We ran PBE+D3(BJ) on S substituting for I in SbSeI (Pnma) (1 in 8) and found that its total spin moment per cell is 0.964 μB and its maximum site-projected spin moment is 0.146 μB.
When a neutral interstitial H atom (Hᵢ) in MnS (R3̄m, No. 166) (28-atom simulation cell) is calculated with r2SCAN+rVV10, the total spin moment per cell is 1 μB and the maximum site-projected spin moment is 4.293 μB.
We ran GGA-PBEsol on a Cd atom occupying an In lattice site (CdIn) in corundum-type In₂O₃ (Cd doping level: 12.5%) and found that its total spin moment per cell is 1 μB and its maximum site-projected spin moment is 0.149 μB.
We ran HSE06 on a neutral C vacancy (site 2 of 6) in HfSiC2 (P3m1) (36-atom cell) (remark: doubtful) and found that its total spin moment per cell is 0.500 μB and its maximum site-projected spin moment is 0.138 μB.